DFT results

Crystal; Space group; Case; experiment; Functional; Result
cubic Y₃Cu₃Sb₄; I4̄3d; -; -; HSE06; calculated least direct gap 0.69 eV
cubic Ba₂AuP; Fm3̄m; -; -; r²SCAN; "density 6.82 g/cm³; energy above competing phases 41 meV/atom; cohesive energy 3.78 eV/atom"
triclinic K₂Cr₃F₉; P1; -; -; r2SCAN+U; net moment 0.79 μB/atom
cubic Ca₃AsCl₃; Pm3̄m; -; -; r2SCAN+rVV10; volume 26.7 Å³/atom
trigonal Pb₂MgF₆; P3̄; -; -; r²SCAN; "density 7.59 g/cm³; energy above competing phases 38 meV/atom; cohesive energy 4.35 eV/atom"
tetragonal GdRu₄Si₄; P4/nmm; -; -; r²SCAN; net moment 0.78 μB/atom
orthorhombic MgIr₅Be₂B₂; Cmmm; -; -; r²SCAN; net moment 0.00 μB/atom
tetragonal TlAgCd₂S₄; I4̄; -; -; HSE06; calculated least direct gap 1.10 eV
orthorhombic KNaFeO(PO₄); Pbcm; -; -; r²SCAN; volume 15.9 Å³/atom
triclinic LuFe₄Hf₃O₁₂; P1; -; -; r2SCAN+U; "density 8.22 g/cm³; energy above competing phases 71 meV/atom"
cubic Sc₃PbC; Pm3̄m; -; -; PBE; net moment 0.00 μB/atom
rhombohedral SrBiO₃; R3̄; -; -; HSE06; "calculated least direct gap 2.30 eV; density 7.35 g/cm³; energy above competing phases 32 meV/atom"
Tl3SbSe3; R3m; -; -; optB86b-vdW; "density 7.36 g/cm³; energy above competing phases 130 meV/atom"
rhombohedral AgScS₂; R3m; spin-paired calculation; -; r²SCAN; calculated band gap 1.53 eV
tetragonal LiNiVO₄; P4₁22; -; -; r2SCAN+U; volume 9.8 Å³/atom
monoclinic Cs₂CrSnCl₆; C2/c; -; -; r2SCAN+U+rVV10; volume 29.8 Å³/atom
tetragonal ordered Hg₀.₂₅Zn₀.₇₅Te; P4̄m2; -; -; r²SCAN; volume 30.2 Å³/atom
FeHf2Ta3O13; Cm; -; -; PBE; net moment 0.00 μB/atom
VOF3; Pmm2; -; VOF3 (phase not stated): density 2.459 g/cm³ (293 K, pycnometry); r2SCAN+D4; density 2.08 g/cm³
orthorhombic NaMgN; Pbcm; -; -; Pollmann-Büttner model on r2SCAN, with the ions' screening, across the indirect gap; binding energy of the indirect exciton with the ions' screening 0.0088 eV
orthorhombic Fe₃AlO₆; Pna2₁; -; -; r²SCAN; "density 4.71 g/cm³; energy above competing phases 41 meV/atom; cohesive energy 5.51 eV/atom"
monoclinic TiNb₂Ni₄Pt₃; Cm; -; -; PBE; net moment 0.00 μB/atom
tetragonal NaSr₂LaTe₄; P4/nmm; -; -; r²SCAN; "density 4.86 g/cm³; cohesive energy 4.02 eV/atom"
rhombohedral CoFe₃O₆; R3; -; -; HSE06; energy of formation -1.60 eV/atom